Simulation summary

Calculations on tetragonal P42/nmc Hf0.5Zr0.5O2 with La and W substituting 12.5% and 6.25% of the cations, respectively (no applied stress, one SQS realization with cell contents Hf13Zr13La4W2O64) with r²SCAN+rVV10 (remark: the tetragonal cell is distorted, and is tetragonal only on average) yield an average bond length l_av of Hf of 2.103 angstrom.